DFT results

## sodium bismuth sulfide (P4/mmm, No. 123)
PBEsol+D3(BJ) results
remark: doubtful: it includes the strain energy of another functional's geometry
configurational energy (I41/amd ordering taken as zero): 68.95 meV per atom

## Cd₂SSe (Cccm, No. 66)
DFT-LDA results
remark: doubtful: it includes the strain energy of another functional's geometry
configurational energy (I41/amd ordering taken as zero): -0.505 meV per atom